Computed values

| compound | space group | case | method | remark | result |
|---|---|---|---|---|---|
| Ca3RuO6 | R-3 | N substituting for O (site 2 of 2), 1 in 24 | r²SCAN | - | M$_{tot}$ per cell 7 μB; largest local magnetic moment (spin contribution) 1.325 μB |
| KBPO4F | Cc | neutral P vacancy, 48-atom cell | r²SCAN | - | M$_{tot}$ per cell 1 μB; largest local magnetic moment (spin contribution) 0.551 μB |
| AgCs$_2$NbSe$_4$ | #15 | Sb$_{Se}$, site fraction 1/16 | optB88-vdW | - | M$_{tot}$ per cell 1 μB; largest local magnetic moment (spin contribution) 0.575 μB |
| ZnHfN$_2$ | P3m1, no. 156 | C atom occupying a N lattice site (6-fold site), 1 in 18 | r²SCAN+D3(BJ) | doubtful: the moment doesn't fit the electron count, so bands are partly filled on this k-mesh | M$_{tot}$ per cell 0.852 μB; largest local magnetic moment (spin contribution) 0.204 μB |
| Ca$_2$TeCl$_2$ | P$\bar{3}$m1, no. 164 | Sb atom occupying a Te lattice site, 1 in 6 | r²SCAN+D3(BJ) | doubtful: it relaxed to a cell whose proportions differ from the given one's by over 8% | M$_{tot}$ per cell 1 μB; largest local magnetic moment (spin contribution) 0.452 μB |
| InAl$_5$AsSb$_5$ | P3m1, no. 156 | Ge atom occupying an Al lattice site (site 1 of 5), 1 in 20 | HSE | doubtful | M$_{tot}$ per cell 0.000 μB; largest local magnetic moment (spin contribution) 0.000 μB |
| Rb$_2$K$_2$OBr$_2$ | I4/mmm, no. 139 | neutral K interstitial, 35-atom cell | mTASK | doubtful | M$_{tot}$ per cell 1 μB |
| CsKPdH$_4$ | I$\bar{4}$m2, no. 119 | Sr atom occupying a Cs lattice site, 1 in 4 | rVV10 | doubtful | M$_{tot}$ per cell 0.000 μB; largest local magnetic moment (spin contribution) 0.000 μB |
| Ga$_3$Al$_3$AsSb$_5$ | P3m1, no. 156 | Cd atom occupying a Ga lattice site (site 2 of 3), 1 in 12 | vdW-DF-cx | doubtful | M$_{tot}$ per cell 0.000 μB; largest local magnetic moment (spin contribution) 0.000 μB |
| CaMgSc4O8 | R3m | Cd substituting for Sc (4-fold site), 1 in 16 | MS1 | - | M$_{tot}$ per cell 1 μB; largest local magnetic moment (spin contribution) 0.129 μB |
| Ba$_3$Mn$_3$Zn$_3$Se$_8$S | P1, no. 1 | middle pair | r²SCAN | not the ground state | M$_{tot}$ per cell 30 μB; largest local magnetic moment (spin contribution) 4.604 μB; E(pair) − E(isolated defects) -0.001 eV |
| Sr$_3$Sn$_2$O$_7$ | Cmcm, no. 63 | In atom occupying a Sr lattice site (5-fold site), 1 in 6 | HSE | doubtful | M$_{tot}$ per cell 0.000 μB; largest local magnetic moment (spin contribution) 0.000 μB |
| ferroelectric lithium metaniobate | R3c, no. 161 | In atom occupying a Li lattice site, 1 in 8 | TM | doubtful: the moment doesn't fit the electron count, so bands are partly filled on this k-mesh | M$_{tot}$ per cell 0.741 μB; largest local magnetic moment (spin contribution) 0.140 μB |
| zirconium trisulphide | P2$_1$/m, no. 11 | Ga atom occupying a Zr lattice site, 1 in 8 | r²SCAN+rVV10 | - | M$_{tot}$ per cell 1 μB; largest local magnetic moment (spin contribution) 0.140 μB |
| In$_5$Ga$_2$AlN$_8$ | P3m1, no. 156 | neutral N vacancy (site 7 of 8), 48-atom cell | r²SCAN+D3(BJ) | doubtful | M$_{tot}$ per cell 0.121 μB; largest local magnetic moment (spin contribution) 0.009 μB |
| EuMo6Se8 | R-3 | neutral Se vacancy (3-fold site), 30-atom cell | HSE | - | M$_{tot}$ per cell 13.98 μB; largest local magnetic moment (spin contribution) 6.944 μB |
| silver monoiodide | P6$_3$mc, no. 186 | neutral I vacancy (site 1 of 2), 32-atom cell | DFT-LDA | doubtful: the moment doesn't fit the electron count, so bands are partly filled on this k-mesh | M$_{tot}$ per cell 0.555 μB; largest local magnetic moment (spin contribution) 0.114 μB |
| dimagnesium silicate | P$\bar{3}$m1, no. 164 | As atom occupying a Si lattice site, 1 in 6 | r²SCAN | - | M$_{tot}$ per cell 1 μB; largest local magnetic moment (spin contribution) 0.294 μB |
| Cs$_2$MoOCl$_5$ | I4mm, no. 107 | F atom occupying an O lattice site, 1 in 4 | r²SCAN+D3(BJ)-ATM | - | M$_{tot}$ per cell 5 μB; largest local magnetic moment (spin contribution) 1.195 μB |
| KAlSiO$_4$ | I$\bar{4}$, no. 82 | neutral Si interstitial, 28-atom cell | TASK | - | M$_{tot}$ per cell 2 μB; largest local magnetic moment (spin contribution) 0.622 μB |
| manganese aluminum | Pm$\bar{3}$m, no. 221 | Bi atom occupying a Mn lattice site, 1 in 16 | r²SCAN+rVV10 | doubtful | M$_{tot}$ per cell 47.71 μB |
| Bi$_2$Sb$_2$Se$_3$Te$_3$ | - | neutral Sb on the Te site (3-fold site) in a sheet, 20-atom cell | r²SCAN | - | M$_{tot}$ per cell 1 μB; largest local magnetic moment (spin contribution) 0.208 μB |
| ZrTiS$_4$ | C2/m, no. 12 | Br atom occupying a S lattice site (next to 2 Ti and 1 Zr), 1 in 24 | DFT-LDA | doubtful | M$_{tot}$ per cell 0.014 μB; largest local magnetic moment (spin contribution) 0.003 μB |
| TiCu$_3$O$_4$ | P2/m, no. 10 | neutral Cu vacancy (site 1 of 3), 32-atom cell | r²SCAN+D3(BJ) | doubtful: the moment doesn't fit the electron count, so bands are partly filled on this k-mesh | M$_{tot}$ per cell 4.44 μB; largest local magnetic moment (spin contribution) 0.631 μB |
| ε-FeSi | P213 | Ir substituting for Si, 12.5% Ir | r²SCAN | doubtful: the moment doesn't fit the electron count, so bands are partly filled on this k-mesh | M$_{tot}$ per cell 13.39 μB; largest local magnetic moment (spin contribution) 2.340 μB |
| F$_6$NaRh | #225 | O$_{F}$, doped with 16.7% oxygen | HSE | - | M$_{tot}$ per cell 3 μB; largest local magnetic moment (spin contribution) 1.145 μB |
| H$_3$Sn$_2$PCO$_3$Cl$_2$ | P$\bar{1}$, no. 2 | Si atom occupying a P lattice site, 1 in 4 | optB88-vdW | - | M$_{tot}$ per cell 1 μB; largest local magnetic moment (spin contribution) 0.375 μB |
| Hg3S2F2 | I213 | O substituting for F, 25% O | r²SCAN+D4 | - | M$_{tot}$ per cell 1 μB; largest local magnetic moment (spin contribution) 0.629 μB |
| AcRhH$_6$ | R$\bar{3}$m, no. 166 | Ti atom occupying a Rh lattice site, 1 in 4 | r²SCAN | - | M$_{tot}$ per cell 1 μB; largest local magnetic moment (spin contribution) 0.541 μB |
| Ga$_2$PAs | Pmc2$_1$, no. 26 | neutral P vacancy (site 1 of 2), 32-atom cell | r²SCAN | doubtful | M$_{tot}$ per cell 0.333 μB; largest local magnetic moment (spin contribution) 0.041 μB |
| Te$_4$O$_9$ | R$\bar{3}$, no. 148 | Fe atom occupying a Te lattice site (6-fold site), 1 in 8 | HLE17 | - | M$_{tot}$ per cell 4 μB; largest local magnetic moment (spin contribution) 2.760 μB |
| MgCd2ZnTe4 | R3m | Sb substituting for Te (next to 1 Cd and 3 Zn), 1 in 16 | DFT-LDA | doubtful | M$_{tot}$ per cell 0.000 μB; largest local magnetic moment (spin contribution) 0.000 μB |